[SCAN+rVV10] InAl3As2Sb2 [Cm]: orientationally averaged effective hole mass (harmonic average) = 0.200 m0
[r2SCAN] Ti2NiAg [Fm-3m], in the Sc2NiAg lattice: near-Fermi-level density of states (DOS, window half-width ≈ 0.2 eV) = 0.753 states/eV per atom, mean Fermi velocity ⟨vF⟩ = 3.031 10⁵ m/s, spin polarisation near the Fermi level = 1.62 %, maximum atom-resolved spin moment = 0.888 Bohr magnetons
[r2SCAN] Ga4Al2P3As3 [P-4m2]: ΔEf = -0.55 eV atom⁻¹
[PBEsol] Sc2PdCu [P4/mmm]: bulk modulus B0 = 110 GPa